tricopper arsenide (Cu₃As) (Pm3̄m), (111) facet, slab: large
functional: the study of adsorption in HSE06 (starting from r2SCAN's structures)
adsorption energy of S by HSE06: -0.607 eV

SrHg₂Te₃ (Cc), (010) facet
functional: the study of adsorption in HSE06 (starting from r2SCAN+rVV10's structures)
adsorption energy of S by HSE06: 0.26 eV

CuAu-I GaAlAs₂, (112) facet
functional: the study of adsorption in HSE06 (starting from r2SCAN+rVV10's structures)
adsorption energy of S by HSE06: 0.09 eV

Ag₂HgGeTeSe₃ (Cm), (001) facet
functional: the study of adsorption in HSE06 (starting from r2SCAN+rVV10's structures)
remark: on one of two sides that nearly tie
adsorption energy of S by HSE06: 1.06 eV
adsorption energy of O less that of S by HSE06: 0.73 eV

stannite Cu2ZnSiTe4 (I-42m), (001) surface
functional: the study of adsorption in HSE06 (starting from r2SCAN's structures)
adsorption energy of S by HSE06: 0.74 eV

La₂Pd₂In (P4/mbm), (001) facet
functional: the study of adsorption in HSE06 (starting from r2SCAN's structures)
adsorption energy of S by HSE06: -3.528 eV